Simulation summary

Q: What does vdW-DF2 give for a sheet of HfZrS6 (remark: doubtful: it includes the strain energy of another functional's geometry)?
A: The mixing enthalpy ΔH_mix with respect to ZrS3 and HfS3 in the same 2D structure is -0.060 meV per atom.

Task: estimate the PBE result for a sheet of Hf3ZrS12 (remark: doubtful: it includes the strain energy of another functional's geometry).
Answer: mixing enthalpy ΔH_mix with respect to ZrS3 and HfS3 in the same 2D structure 0.023 meV per atom